r2SCAN+rVV10 run on C₁₀H₁₂N₂O₂S (#2) finished: number of electrons in occupied 2p states per N atom = 3.7, occupied N 2p band center relative to the valence band maximum = -6.18 eV, number of electrons in occupied 3p states per S atom = 4.4, occupied S 3p band center relative to the valence band maximum = -1.14 eV
hybrid DFT (HSE06) run on Cs₃Ca₂PaTe₆ (#12) finished: theoretical band gap = 2.37 eV
DFT (r2SCAN) run on Fr₂Ba₂(CO₃)₃ (#199) finished: minimum carbon–oxygen bond distance d_min = 1.29 Å, minimum barium–oxygen bond distance d_min = 2.74 Å, minimum francium–oxygen bond distance d_min = 3.18 Å
DFT (r2SCAN) run on BaGd₂Si₂S₈ (#9) finished: number of electrons in occupied 5p states per Ba atom = 6.0, occupied Ba 5p band center relative to the valence band maximum = -11.84 eV, number of electrons in occupied 5d states per Gd atom = 1.7, number of electrons in occupied 4f states per Gd atom = 7.1, occupied Gd 4f band center relative to the valence band maximum = -4.57 eV, number of electrons in occupied 3p states per Si atom = 2.2
DFT (r2SCAN) run on Ba₂MgIn₂ (#12) finished: product of resistivity and electron mean free path along the least favourable axis = 48.8 ×10⁻¹⁶ Ω m²
r2SCAN+U run on ferrous orthotitanate (#15) finished: C44 = 55.2 GPa, C55 = 38.3 GPa, C66 = 56.2 GPa, C15 = 29.4 GPa, C25 = -9.2 GPa, C35 = 0.5 GPa
DFT (r2SCAN) run on HfMnGa₂ (#62) finished: DOS(EF) = 0.51 per eV per atom
DFT (r2SCAN) run on LuY₃O₆ (#5) finished: bulk-to-shear modulus ratio = 2.24, speed of sound (longitudinal) = 6.32 km s⁻¹, S-wave velocity VS = 3.34 km s⁻¹, Debye sound velocity vD = 3.74 km s⁻¹, T_Debye = 455 K, minimal lattice thermal conductivity (k_min) = 1.2 W/(m K)
DFT (r2SCAN) run on La₂AgAl₂ (#12) finished: E_form = -0.40 eV per atom
r2SCAN+U run on lutetium manganite (#62) finished: convex hull distance ΔE_hull = 34 meV per atom, ρ = 8.38 g cm⁻³
DFT (r2SCAN) run on ordered Ta₀.₅Nb₀.₅RhSn (#6) finished: convex hull distance ΔE_hull = 0.0 meV per atom, atomisation energy per atom = 5.85 eV per atom, ρ = 10.19 g cm⁻³, spin-orbit-corrected formation energy per atom = -0.551 eV per atom
DFT (r2SCAN) run on Ba₅Ga₅Si (#187) finished: plasma frequency = 2.43 eV, rms electron group velocity at EF = 4.08 ×10⁵ m/s, resistivity–mean free path product (ρλ) = 37.5 ×10⁻¹⁶ Ω m², ħω_p,min = 2.19 eV, highest plasma frequency ωp in any direction = 2.55 eV, figure of merit ρλ along the optimal transport axis = 36.1 ×10⁻¹⁶ Ω m²
DFT (r2SCAN) run on Sc₂MgRh₄Ga (#123) finished: ε2 at 0.5 eV excluding the intraband (Drude) term = 52, ε2 at 0.75 eV excluding the intraband (Drude) term = 43, ε2 at 1 eV excluding the intraband (Drude) term = 36, ε2 at 1.25 eV excluding the intraband (Drude) term = 33, ε2 at 1.5 eV excluding the intraband (Drude) term = 26, ε2 at 2 eV excluding the intraband (Drude) term = 15
DFT (r2SCAN) run on G-phase Mg₆Ni₁₆Ge₇ finished: shear modulus = 65.6 GPa, Young's modulus of elasticity = 172 GPa, Poisson coefficient = 0.31, ρ = 7.08 g cm⁻³, bulk modulus of elasticity = 150 GPa, AU = 0.15
r2SCAN+rVV10 run on CaAgBi2 (P4/mmm) finished: R at λ = 450 nm = 55 %, R at λ = 550 nm = 62 %, R at λ = 633 nm = 71 %, R at λ = 650 nm = 71 %
r2SCAN+U run on MnF3 (P321) finished: density of states effective mass for electrons = 2.7 m0, effective density of states in the conduction band at room temperature = 1.1e+20 cm⁻³, energy offset of the next same-spin conduction band = 0.19 eV, energy separation to the opposite-spin conduction band minimum = 2.65 eV, effective hole mass = 2.5 m0, mh* (DOS) = 2.5 m0